DFT results

Ni₂Al₃ in P-3m1, Mg at an interstitial site / r2SCAN meta-GGA / relaxation volume (180-site supercell): 10.3 Å³ / distance from the defect atom to the nearest Al atom: 2.59 Å / Bader charge of the Mg defect atom: 1.58 e
a-Al₂O₃ slab with 7.2 surface OH per nm², butanoic acid adsorbed, 1.11 nm² periodic slab model / transition-state theory on HSE06-D3(BJ)//r2SCAN+rVV10 (remark: not checked against measurements; one patch of a glass that a learned potential made; the slab has a lower form) / Arrhenius activation energy of molecular desorption (250 °C): 1.45 eV / log10 of the rate constant of molecular desorption in s⁻¹ (150 °C): 1.6 / log10 of the rate constant of molecular desorption in s⁻¹ (250 °C): 4.9 / log10 of the rate constant of molecular desorption in s⁻¹ (350 °C): 7.1 / log10 of the rate constant of molecular desorption in s⁻¹ (450 °C): 8.7
cubic Y₂O₃, Bi substitutional on Y, substitutional site 8a, coordination number 6 with O ligands, mean bond length at the site 2.28 Å / DD-RSH-CAM / distance from the Bi atom to its nearest neighbour, O (charge +2): 2.10 Å / displacement of the Bi atom from the lattice site (charge +2): 0.00 Å / distance from the Bi atom to its nearest neighbour, O (charge 0): 2.35 Å / displacement of the Bi atom from the lattice site (charge 0): 0.00 Å / distance from the Bi atom to its nearest neighbour, O (charge -2): 2.31 Å / displacement of the Bi atom from the lattice site (charge -2): 0.77 Å
fourth transition state in the aqueous oxidation of the In-P bond of In(OH)2(H2O)-PH2 (a cluster model of InP) by H2O2, 3 further explicit waters, etchant at 1 mol/L, multistep oxidation; at this point: In-O forms / B3LYP-D4/C-PCM / In-P distance (bond to the leaving group): 2.537 Å / magnitude of the imaginary frequency: 57 cm-1 / In-O distance (forming bond): 3.024 Å / angle between the forming bond and the bond to the leaving group: 73 degrees
methylated amorphous SiO₂ with 2.8 Si-CH₃/nm² and 1.4 OH/nm² (model of SiOCH), reaction O-H* + SiH3(NSi2H6) → O-SiH2(NSi2H6)* + H2, A = 1.45 nm², P = 10 Pa / transition-state theory on r2SCAN+rVV10 (remark: this method missed its lab check on sticking probabilities; one patch of a glass that a learned potential made; the slab may have a lower form; with estimated vibrations) / log10 of the net rate per site in s⁻¹, ignoring competing reactions (150 °C): -10.8 / log10 of the net rate per site in s⁻¹, ignoring competing reactions (250 °C): -9.0 / log10 of the net rate per site in s⁻¹, ignoring competing reactions (350 °C): -7.8 / log10 of the net rate per site in s⁻¹, ignoring competing reactions (450 °C): -6.9
a-HfO₂ slab with 6.7 surface OH per nm², bis(dimethylamino)dimethylsilane adsorbed, A = 1.19 nm², P = 10 Pa / transition-state theory on HSE06-D3(BJ)//r2SCAN+rVV10 (remark: not checked against measurements; one patch of a glass that a learned potential made) / log10 of the equilibrium fractional coverage by the intact molecule, ignoring reactions (250 °C): -3.9
reaction (Cp)* → cyclo[CCHCHCHCH]* + H* on Ni/Si-terminated NiSi(111) precovered with 13.0 Si per nm², periodic surface cell of 1.16 square nanometres / optB88-vdW//rev-vdW-DF2 (remark: the same calculation in rev-vdW-DF2 missed its lab check on clean surfaces' barriers) / activation barrier from the adsorbed reactant: 1.32 eV / reverse activation barrier from the separately adsorbed products: 1.55 eV / energy of the transition state less that on the clean surface, both relative to the gas: 0.48 eV
gas-phase dissociation BBr3(thf) → BBr2(thf) + Br, thf: tetrahydrofuran / B2GP-PLYP-D3(BJ)//ωB97X-D3(BJ) (remark: not checked against measurements) / bond dissociation energy at 0 K: 4.12 eV
Ru(0001), with a full layer of H in fcc hollows, N atom (in C8H25MoN4; bonded to 2 C and Mo; N-C 1.45 Å, N-Mo 2.02 Å) of reacted Mo(NMe2)4 (turned into C8H25MoN4 (with H from the slab, on Ru)), coverage 0.99 per nm² / PBEsol ΔSCF on r2SCAN+rVV10 geometries (remark: its lab check passed, but had no case like this; other products may be lower) / core-level N 1s binding energy (from the Fermi level, calibrated to one measured line): 397.81 eV
clean molybdenum (110) surface, reaction Hf(NMe2)4 → C8H23HfN4* + H* (by C-H scission; Hf(NMe2)4 = tetrakis(dimethylamido)hafnium) at a full inhibitor layer of bis(dimethylamino)dimethylsilane (bound by SiMe2(NMe2)2 → SiC6H17N2* + ½ H2; 2.0 per nm²), 1.54 nm² periodic slab model / r2SCAN+rVV10 (remark: not checked against measurements; a product has no bond to the surface, and might desorb; the inhibitors move aside, over an unknown barrier) / reaction energy (from the separated reactants to the adsorbed products): 0.18 eV
low-density non-crystalline InGaZnO₄ (mass density 5.24 g/cm³), In atom (bonded to 5 O at 2.04 to 2.42 Å), quenched structure 1, no defects / r2SCAN with semicore states (remark: such values missed their lab check, which had only other elements; a learned potential made the glass) / quadrupole coupling C_Q of ¹¹⁵In: 232 MHz
gaseous NbCl3⁺, doublet, cation of: niobium trichloride / ωB97X-D3(BJ) / harmonic wavenumber (mode 1 of 6 in ascending order): 47 cm-1 / harmonic wavenumber (mode 2 of 6 in ascending order): 111 cm-1 / harmonic wavenumber (mode 3 of 6 in ascending order): 112 cm-1 / harmonic wavenumber (mode 4 of 6 in ascending order): 456 cm-1 / harmonic wavenumber (mode 5 of 6 in ascending order): 526 cm-1 / harmonic wavenumber (mode 6 of 6 in ascending order): 526 cm-1